First-principles data

VGeSi in P3_212 / r2SCAN / mean atomic volume: 13 Å³/atom
Ce2Pt8Zn9 intermetallic in R-3m / PBE / mean atomic volume: 16 Å³/atom